Calculated properties

Calculations on Au2ScSb in No. 139 with mBEEF yield a density of states N(E) averaged over approximately EF ± 0.2 eV of 0.383 states/eV per atom and a Fermi-surface average of vF of 7.721 10⁵ m/s. Calculations on Nb2V2CN3 in No. 99 (on the lattice of Ti2Nb2CN3) with BLYP yield a density of states N(E) averaged over approximately EF ± 0.2 eV of 0.794 states/eV per atom. With SG4, we obtain for AgTaZr in No. 129 a density of states N(E) averaged over approximately EF ± 0.2 eV of 0.885 states/eV per atom. Calculations on Pd2LaBaP2 in No. 164 (at 1.5 GPa) with WC yield a density of states N(E) averaged over approximately EF ± 0.2 eV of 0.263 states/eV per atom. Calculations on CaZnAl in P-62m with HSE06 yield a density of states N(E) averaged over approximately EF ± 0.2 eV of 0.347 states/eV per atom. Calculations on Mo3Rh in P63/mmc (on the lattice of Ru3Rh) with PBEsol yield a density of states N(E) averaged over approximately EF ± 0.2 eV of 1.173 states/eV per atom. With PBEsol, we obtain for Al2NbHf3 in No. 164 a density of states N(E) averaged over approximately EF ± 0.2 eV of 0.862 states/eV per atom, a modulus of rigidity (Hill average) of 60.61 GPa, an isotropic Young's modulus in the Voigt–Reuss–Hill (VRH) scheme of 157.2 GPa, a second-order elastic constant C11 of 223.6 GPa, a second-order elastic constant C12 of 104.0 GPa and a second-order elastic constant C13 of 72.35 GPa. With SOGGA, we obtain for FeTa3 in No. 123 a density of states N(E) averaged over approximately EF ± 0.2 eV of 0.652 states/eV per atom, a Fermi-surface average of vF of 4.958 10⁵ m/s, a spin polarization around the Fermi energy of 20.04 % and a largest single-site spin moment (m_max) of 0.816 Bohr magnetons. With PBEsol, we obtain for MnCrNb2 in No. 225 (-1% uniaxial strain along [001]) a density of states N(E) averaged over approximately EF ± 0.2 eV of 0.793 states/eV per atom, a Fermi-surface average of vF of 4.018 10⁵ m/s, an elastic strain energy of 1.590 meV per atom and a uniaxial normal stress (compression negative) of -3.660 GPa. With OFR2, we obtain for TaAl3 in P4/mmm a density of states N(E) averaged over approximately EF ± 0.2 eV of 0.392 states/eV per atom and a Fermi-surface average of vF of 6.186 10⁵ m/s. Calculations on Y2B in R-3m (on the lattice of Y2C) with PBEsol yield a density of states N(E) averaged over approximately EF ± 0.2 eV of 1.606 states/eV per atom and a Fermi-surface average of vF of 2.027 10⁵ m/s. Calculations on SbAlNP in No. 17 with r2SCAN yield a density of states N(E) averaged over approximately EF ± 0.2 eV of 0.124 states/eV per atom. With LDA, we obtain for ScGe2 (scandium digermanide) in No. 63 (+1.2% uniaxial strain along [001]) a density of states N(E) averaged over approximately EF ± 0.2 eV of 0.370 states/eV per atom, an elastic strain energy of 1.269 meV per atom and a uniaxial normal stress (compression negative) of 2.003 GPa. With r2SCAN, we obtain for CuPdPtHf in No. 119 (+0.8% biaxial strain in the (001) plane) a density of states N(E) averaged over approximately EF ± 0.2 eV of 0.353 states/eV per atom, a Fermi-surface average of vF of 5.750 10⁵ m/s, an elastic strain energy of 1.556 meV per atom and a mean biaxial stress (tension positive) of 1.965 GPa. With HSE06, we obtain for AlOsMoLi in No. 216 (-1.2% biaxial strain in the (001) plane) a density of states N(E) averaged over approximately EF ± 0.2 eV of 0.054 states/eV per atom, an elastic strain energy of 3.530 meV per atom and a mean biaxial stress (tension positive) of -3.518 GPa. Calculations on Ti3Se in Cmcm with LDA yield a density of states N(E) averaged over approximately EF ± 0.2 eV of 0.815 states/eV per atom. Calculations on CrCe3N in No. 221 (on the lattice of Ce3AlN) with r2SCAN yield a density of states N(E) averaged over approximately EF ± 0.2 eV of 1.287 states/eV per atom, a spin polarization around the Fermi energy of 17.90 % and a largest single-site spin moment (m_max) of 4.266 Bohr magnetons. With EV93, we obtain for AuCaSb in No. 186 a density of states N(E) averaged over approximately EF ± 0.2 eV of 0.040 states/eV per atom. Calculations on Ga2CrSe4 in No. 164 (on the lattice of CrGa2S4) with rVV10 yield a density of states N(E) averaged over approximately EF ± 0.2 eV of 0.511 states/eV per atom, a spin polarization around the Fermi energy of 9.29 % and a largest single-site spin moment (m_max) of 2.787 Bohr magnetons. Calculations on Sc2S in No. 164 (on the lattice of Sc2Se) with LDA yield a density of states N(E) averaged over approximately EF ± 0.2 eV of 1.194 states/eV per atom and a Fermi-surface average of vF of 2.015 10⁵ m/s. Calculations on Sn3CuBa in No. 107 (+1% biaxial strain in the (100) plane) with PBEsol yield a density of states N(E) averaged over approximately EF ± 0.2 eV of 0.266 states/eV per atom, an elastic strain energy of 1.299 meV per atom and a mean biaxial stress (tension positive) of 0.698 GPa. With WC, we obtain for BaLa3Pd in Pm-3m a density of states N(E) averaged over approximately EF ± 0.2 eV of 2.374 states/eV per atom. With LDA, we obtain for AuTa4 in No. 87 a density of states N(E) averaged over approximately EF ± 0.2 eV of 0.833 states/eV per atom. With WC, we obtain for Zn2IrMg in No. 119 a density of states N(E) averaged over approximately EF ± 0.2 eV of 0.359 states/eV per atom and a Fermi-surface average of vF of 6.491 10⁵ m/s. Calculations on Cr2IrAu5 in I4/mmm with rVV10 yield a density of states N(E) averaged over approximately EF ± 0.2 eV of 0.661 states/eV per atom, a spin polarization around the Fermi energy of 70.92 % and a largest single-site spin moment (m_max) of 3.541 Bohr magnetons. Calculations on AgRu in No. 221 with PBEsol yield a density of states N(E) averaged over approximately EF ± 0.2 eV of 1.446 states/eV per atom and a Fermi-surface average of vF of 3.748 10⁵ m/s. Calculations on WTiS2Se2 in No. 8 with optB88-vdW yield a density of states N(E) averaged over approximately EF ± 0.2 eV of 0.539 states/eV per atom. With PBEsol, we obtain for CdCa2NSb in No. 123 (on the lattice of Ca2ZnNSb) a density of states N(E) averaged over approximately EF ± 0.2 eV of 0.058 states/eV per atom. Calculations on Mo4Ti in No. 166 with HSE06 yield a density of states N(E) averaged over approximately EF ± 0.2 eV of 0.385 states/eV per atom. Calculations on ordered Ge0.75Sn0.25 in No. 12 with PBEsol yield a density of states N(E) averaged over approximately EF ± 0.2 eV of 0.044 states/eV per atom. Calculations on Y2VCu3 in R-3m (on the lattice of Y2VIr3) with HSE06 yield a density of states N(E) averaged over approximately EF ± 0.2 eV of 0.438 states/eV per atom, a spin polarization around the Fermi energy of -31.75 % and a largest single-site spin moment (m_max) of 2.737 Bohr magnetons. Calculations on Si2CGe in Fmm2 with r²SCAN+D3(BJ) yield a density of states N(E) averaged over approximately EF ± 0.2 eV of 0.036 states/eV per atom.